r2SCAN+rVV10 run on ThCr2Si2-type BaPd2As2, K on the Ba site (K_Ba), substituted fraction x = 1/5 finished: density of states within about 0.4 eV of the Fermi level = 0.485 states/eV per atom
SCAN run on V2AlC MAX phase in P63/mmc, #194, Ga on the Al site (Ga_Al), substituted fraction x = 1/8 finished: density of states within about 0.4 eV of the Fermi level = 0.531 states/eV per atom